DFT results

Q: What does r2SCAN meta-GGA give for Ba₄Mg₃Ag (space group #123)?
A: The unit-cell edge length a is 4.239 Å and the c-axis length is 17.73 Å.

Task: estimate the HSE06 hybrid DFT result for MgTiF6 (space group R-3).
Answer: calculated largest gap near E_F 6.868 eV and calculated ε(lowest unoccupied) − ε(highest occupied) 6.868 eV